- gas-phase dissociative ionization e⁻ + Ir(OMe)2 → Ir(OMe)⁺ + OCH3 + 2 e⁻: r2SCAN-D4//ωB97X-D3(BJ) (remark: not checked against measurements; a ground state's spin is unsure) thermochemical onset at 0 K 11.83 eV
- ZrCl2⁺ + H + 2e⁻ channel in electron ionization of gaseous ZrHCl2: PBE0-D3(BJ)//ωB97X-D3(BJ) (remark: not checked against measurements) thermochemical onset at 0 K 10.18 eV
- ionizing electron–SnH2(SiH3) collision producing SnH2 + SiH3⁺ + 2e in the gas phase: r2SCAN-D4//ωB97X-D3(BJ) (remark: not checked against measurements) thermochemical onset at 0 K 10.12 eV
- the gas-phase dissociative electron attachment e⁻ + PMe → P + CH3⁻: ωB97M-V//ωB97X-D3(BJ) (remark: not checked against measurements) thermochemical onset at 0 K 2.74 eV
- ionizing electron–Mo(C2H4)(CO)4 collision in the gas phase that yields the Mo(C2H4)(CO)3 cation, a neutral CO fragment and 2 free electrons: ωB97M-V//ωB97X-D3(BJ) (remark: not checked against measurements; far from the other functionals) thermochemical onset at 0 K 8.76 eV
- dissociative attachment of a free electron to PdOF (gas phase, products PdO⁻ and F): r2SCAN-D4//ωB97X-D3(BJ) (remark: not checked against measurements) thermochemical onset at 0 K 2.42 eV
- gas-phase dissociative ionization e⁻ + Ir(MeCp)(CO) → Ir(CO)⁺ + MeCp + 2 e⁻: B2GP-PLYP-D3(BJ)//ωB97X-D3(BJ) (remark: not checked against measurements; a ground state's spin is unsure) thermochemical onset at 0 K 12.03 eV
- gas-phase dissociative ionization e⁻ + TaCl(OEt) → Ta(OEt)⁺ + Cl + 2 e⁻: CCSD(T)//ωB97X-D3(BJ) (remark: not checked against measurements; a ground state's spin is unsure) thermochemical onset at 0 K 11.87 eV
- gas-phase dissociative ionization e⁻ + MoCp2(OH)2 → MoCp(OH)2⁺ + Cp + 2 e⁻: ωB97M-V//ωB97X-D3(BJ) (remark: not checked against measurements; a ground state's spin is unsure) thermochemical onset at 0 K 8.55 eV
- gas-phase dissociative ionization e⁻ + SnMe3(NEt2) → SnMe2(NEt2) + CH3⁺ + 2 e⁻: B2GP-PLYP-D3(BJ)//ωB97X-D3(BJ) (remark: not checked against measurements) thermochemical onset at 0 K 12.53 eV
- electron-induced loss of a singly charged chlorine cation from gas-phase SiHCl leaving neutral SiH and 2 free electrons: PBE0-D3(BJ)//ωB97X-D3(BJ) (remark: not checked against measurements) thermochemical onset at 0 K 17.36 eV
- the gas-phase ion-pair formation e⁻ + PbCl3 → PbCl2⁺ + Cl⁻ + e⁻: CCSD(T)//ωB97X-D3(BJ) (remark: not checked against measurements) thermochemical onset at 0 K 7.48 eV
- dissociative attachment process e + SiH3 → H⁻ + SiH2 in the gas phase: r2SCAN-D4//ωB97X-D3(BJ) (remark: not checked against measurements) thermochemical onset at 0 K 2.54 eV
- electron-induced loss of a singly charged chlorine cation from gas-phase TiCl3(OH) leaving neutral TiCl2(OH) and 2 free electrons: ωB97M-V//ωB97X-D3(BJ) (remark: not checked against measurements) thermochemical onset at 0 K 16.69 eV
- gas-phase dissociative ionization e⁻ + Cu(NH2)(acac) → Cu(acac)⁺ + NH2 + 2 e⁻, acac: acetylacetonato: PBE0-D3(BJ)//ωB97X-D3(BJ) (remark: not checked against measurements) thermochemical onset at 0 K 9.96 eV
- gas-phase dissociative electron attachment e⁻ + La(tBu)Cl2 → LaCl2 + tBu⁻: PBE0-D3(BJ)//ωB97X-D3(BJ) (remark: not checked against measurements) thermochemical onset at 0 K 2.63 eV
- gas-phase dissociative ionization e⁻ + GaCl(OEt) → Ga(OEt)⁺ + Cl + 2 e⁻: ωB97M-V//ωB97X-D3(BJ) (remark: not checked against measurements) thermochemical onset at 0 K 10.89 eV
- dissociative attachment process e + SO2 → O⁻ + SO in the gas phase: ωB97M-V//ωB97X-D3(BJ) (remark: not checked against measurements) thermochemical onset at 0 K 4.05 eV
- the gas-phase dissociative ionization e⁻ + LaO → La + O⁺ + 2 e⁻: ωB97M-V//ωB97X-D3(BJ) (remark: not checked against measurements; includes a large, rough spin-orbit shift; an atom's spin-orbit lowering may be too small) thermochemical onset at 0 K 21.50 eV
- gas-phase dissociative electron attachment e⁻ + HfMeCl2 → HfCl2⁻ + CH3: B2GP-PLYP-D3(BJ)//ωB97X-D3(BJ) (remark: not checked against measurements) thermochemical onset at 0 K 1.76 eV
- the gas-phase ion-pair formation e⁻ + SnEt2 → SnEt⁺ + C2H5⁻ + e⁻: CCSD(T)//ωB97X-D3(BJ) (remark: not checked against measurements) thermochemical onset at 0 K 9.13 eV
- gas-phase dissociative ionization e⁻ + Te(iPr)F → TeF⁺ + iPr + 2 e⁻: ωB97M-V//ωB97X-D3(BJ) (remark: not checked against measurements) thermochemical onset at 0 K 11.31 eV
- gas-phase ion-pair formation e⁻ + SnMe3(NHMe) → SnMe2(NHMe)⁺ + CH3⁻ + e⁻: ωB97M-V//ωB97X-D3(BJ) (remark: not checked against measurements) thermochemical onset at 0 K 8.86 eV
- gas-phase ion-pair formation e⁻ + c-C4F7 → C4F6⁺ (SMILES FC1(F)[C]C(F)(F)C1(F)F) (rearranged) + F⁻ + e⁻, parent molecule: heptafluorocyclobutyl radical: PBE0-D3(BJ)//ωB97X-D3(BJ) (remark: not checked against measurements) thermochemical onset at 0 K 8.82 eV